Computed values

formula  space group  method  elastic constant C44 [GPa]  Poisson's ratio (Hill average)  longitudinal speed of sound in a polycrystal [km/s]  transverse speed of sound in a polycrystal [km/s]  elastic Debye temperature [K]
PdAu2Cu9  P-3m1, #164  MACE-MPA-0 (machine-learned potential)  43.07  0.338  4.288  2.119  298.4
HfTiN2O  I4mm, #107  MACE-MPA-0 (machine-learned potential)  22.85  0.366  5.677  2.613  348.3
Rb2InBiI6  R3, #146  PET-OMAD-S (machine-learned potential)  7.92  0.328  2.084  1.055  97.97
TaRhCu2  I4/mmm, #139  PET-MAD-S 1.6 (machine-learned potential)  109.4  0.342  4.813  2.360  330.3